| crystal | symmetry | system | theory | remark | result |
|---|---|---|---|---|---|
| MoSi2 | I4/mmm | slip by 1/2[1-11] on (110), between atomic planes 2.25 Å apart, under 2% tensile biaxial strain in the plane | PBEsol on r2SCAN geometries | not checked against measurements | unstable stacking fault energy γ_usf with relaxation only normal to the slip plane 2244 mJ/m² |
| NiGa | Pm-3m | [001](100) slip | LDA on r2SCAN geometries | not checked against measurements | unstable stacking fault energy γ_usf with relaxation only normal to the slip plane 820 mJ/m² |
| V | Im-3m | [001](100) slip | r2SCAN | not checked against measurements | unstable stacking fault energy γ_usf with relaxation only normal to the slip plane 2177 mJ/m²; normalised shear displacement at the peak of the γ-line, out-of-plane relaxation only 0.5; peak restoring shear stress from the GSFE curve, normal-only relaxation 24.79 GPa |
| Os | P63/mmc | slip by 1/3[-12-10] on (10-10), under 2% tensile biaxial strain in the plane | PBEsol on r2SCAN geometries | not checked against measurements | unstable stacking fault energy γ_usf with relaxation only normal to the slip plane 1740 mJ/m² |
| TiC | Fm-3m | 1/6[-1-12](111) slip | r2SCAN | not checked against measurements; the energy rises all the way to the end | unstable stacking fault energy γ_usf with relaxation only normal to the slip plane 2936 mJ/m²; normalised shear displacement at the peak of the γ-line, out-of-plane relaxation only 1 |
| BN | P63mc | 1/3[-1-123](11-22) slip, between atomic planes 0.82 Å apart | LDA on r2SCAN geometries | not checked against measurements | unstable stacking fault energy γ_usf with relaxation only normal to the slip plane 7395 mJ/m² |
| W | Im-3m | 1/2[1-11](110) slip, under 3% compressive strain along the plane's normal, counting the work against that constant stress | PBEsol on r2SCAN geometries | not checked against measurements | unstable stacking fault energy γ_usf with relaxation only normal to the slip plane 2115 mJ/m² |
| RuTi | Pm-3m | 1/2[11-1](112) slip | RPBE on r2SCAN geometries | not checked against measurements | unstable stacking fault energy γ_usf with relaxation only normal to the slip plane 1537 mJ/m²; generalised stacking fault energy at complete slip, with relaxation restricted to the normal direction 1314 mJ/m² |